First-principles data

formula; symmetry; theory; Reuss bulk modulus at 300 K by PBEsol [GPa]
Tl₂MgSr; Fm3̄m; PBEsol, Reuss's bound at 300 K; 32.5
ReWO₆; Fm3̄m; PBEsol, Reuss's bound at 300 K; 248.4